| Formula | Symmetry | Functional | Volume [A^3/atom] |
|---|---|---|---|
| Hf2Pd7Pt6 | P6_3/mcm | DFT (r2SCAN) | 15.6 |
| KSr2Si2PN6 | P21/c | DFT (r2SCAN) | 13.9 |
| EuAg7TiV7O8F32 | P1 | DFT (r2SCAN) | 13.1 |
| VW3C4 | P6_3/mmc | DFT (PBEsol) | 10.0 |